Simulation summary

r2SCAN+rVV10 run on wurtzite-type ZnO with strontium substituted on 25% of the cation sites, 0 GPa, Zn36Sr12O48 quasirandom supercell, single configuration, one polar domain (remark: this method missed its lab check; uncertain, as one strain is very soft) finished: piezoelectric constant d33 = 23.9 pm/V, piezoelectric constant d31 = -12.7 pm/V, piezoelectric constant d15 = -25.3 pm/V
DFT (LDA) run on wurtzite-type ZnO with beryllium substituted on 25% of the cation sites, 0 GPa, Zn36Be12O48 quasirandom supercell, single configuration, one polar domain (remark: the same calculation in r2SCAN+rVV10 missed its lab check; functionals disagree widely) finished: piezoelectric constant d33 = 8.0 pm/V, piezoelectric constant d33,f of a clamped film (along c) = 4.31 pm/V